Simulation summary

When cubic ordered Zn$_{0.75}$Cd$_{0.25}$Te [P$\bar{4}$3m, cubic] is calculated with HSE06 (remark: doubtful: it includes the strain energy of another functional's geometry), the ΔH$_{mix}$ relative to ZnTe (F$\bar{4}$3m) and CdTe (F$\bar{4}$3m) is 8.049 meV atom⁻¹.